{"formula": "WMoSe4", "sg": "P-6m2", "case": "neutral Cu interstitial, under +3% of biaxial strain in the (0001) plane, 24-atom cell", "xc": "PBE+D3(BJ)", "maximum displacement of a host atom from its unrelaxed position [Å]": 0.204}
{"formula": "silicon carbide", "sg": "R3m", "case": "neutral Li_i, 54-atom supercell at +2% (111) epitaxial strain", "xc": "DFT (PBEsol)", "maximum displacement of a host atom from its unrelaxed position [Å]": 0.087}